Simulation summary

| compound | symmetry | case | functional | near-Fermi-level density of states (DOS, window half-width ≈ 0.2 eV) [states/eV per atom] | spin polarization near the Fermi level [%] | maximum local spin moment [Bohr magnetons] | orbital part of the moment on the most strongly magnetic element [Bohr magnetons] | total energy per atom referenced to zero strain [meV/atom] | average in-plane normal stress (+ tensile, − compressive) [GPa] |
|---|---|---|---|---|---|---|---|---|---|
| CoRh₅ | P3̄m1 | -0.5% biaxial strain parallel to (0001) | rVV10 | 1.410 | -7.68 | 1.786 | 0.107 | 1.149 | -2.689 |